DFT results

amorphous SiO2 with 4.1 OH per nm², WF6 adsorbed on a full inhibitor layer of acetic acid (bound by AcOH + OH* → C2H3O2* + H2O; 3.4 per nm²), 1.45 nm² cell by rev-vdW-DF2//r2SCAN+rVV10 (remark: not checked against measurements; one patch of a glass that a learned potential made; the slab has a lower form) -> E_ads of the molecule (negative = bound) -0.32 eV
bare Mo(110), MoCl5 adsorbed on a full inhibitor layer of butyl(dimethylamino)dimethylsilane (bound by SiMe2(nBu)(NMe2) → SiC8H20N* + ½ H2; 2.0 per nm²), 1.54 nm² cell by rev-vdW-DF2//r2SCAN+rVV10 (remark: not checked against measurements; the adsorbed precursor is ionized, so this holds only at about one per cell) -> E_ads of the molecule (negative = bound) -2.06 eV
pristine Ru(0001), (cyclopentadienyl)tris(dimethylamido)hafnium adsorbed on a full inhibitor layer of acetic acid (bound by AcOH → C2H3O2* + ½ H2; 7.6 per nm²), less one molecule per cell,, in-plane cell area 1.57 nm² by optB88-vdW//r2SCAN+rVV10 (remark: not checked against measurements) -> E_ads of the molecule (negative = bound) -0.81 eV
amorphous HfO2 with 6.7×10¹⁴ OH/cm², bis(ethylcyclopentadienyl)ruthenium adsorbed on a full inhibitor layer of trimethoxy(propyl)silane (bound by Si(nPr)(OMe)3 + H* → SiC5H13O2* + CH4O; 2.5 per nm²), in-plane cell area 1.19 nm² by r2SCAN+rVV10 (remark: not checked against measurements; one patch of a glass that a learned potential made) -> E_ads of the molecule (negative = bound) -0.75 eV
bare TiN(100), RuO4 adsorbed on a full inhibitor layer of benzotriazole (bound by benzotriazole → C6H4N3* + ½ H2; 5.0 per nm²), 1.78 nm² cell by r2SCAN+rVV10 (remark: not checked against measurements; it binds more strongly between the inhibitors; the adsorbed precursor is ionized, so this holds only at about one per cell) -> E_ads of the molecule (negative = bound) -0.79 eV
amorphous Si3N4, surface groups: 4.3 NH2/nm² + 4.3 NH/nm², WCl5 adsorbed on a full inhibitor layer of acetic acid (bound by AcOH + NH2* → C2H3O2* + NH3; 4.3 per nm²), less one molecule per cell,, in-plane cell area 1.16 nm² by r2SCAN+rVV10 (remark: not checked against measurements; one patch of a glass that a learned potential made; the slab has a lower form) -> E_ads of the molecule (negative = bound) -1.32 eV
pristine W(110), MoF6 adsorbed on a full inhibitor layer of bis(dimethylamino)dimethylsilane (bound by SiMe2(NMe2)2 → SiC4H12N* + C2H6N*; 1.3 per nm²), less one molecule per cell,, in-plane cell area 1.48 nm² by rev-vdW-DF2//r2SCAN+rVV10 (remark: not checked against measurements) -> E_ads of the molecule (negative = bound) -3.08 eV
pristine Cu(111), tetrakis(dimethylamido)hafnium adsorbed on a full inhibitor layer of methanesulfonic acid (bound by MeSO3H → CH3SO3* + ½ H2; 5.4 per nm²), less one molecule per cell,, in-plane cell area 1.48 nm² by rev-vdW-DF2//r2SCAN+rVV10 (remark: not checked against measurements; the inhibitors move aside, over an unknown barrier; the reference layer relaxed to a lower form) -> E_ads of the molecule (negative = bound) -1.09 eV
amorphous Al2O3 with 7.2×10¹⁴ OH/cm², tricarbonyl(trimethylenemethane)ruthenium adsorbed on a full inhibitor layer of acetic acid (bound by AcOH + OH* → C2H3O2* + H2O; 5.4 per nm²), in-plane cell area 1.11 nm² by rev-vdW-DF2//r2SCAN+rVV10 (remark: not checked against measurements; one patch of a glass that a learned potential made; the reference layer relaxed to a lower form; the slab has a lower form) -> E_ads of the molecule (negative = bound) -0.43 eV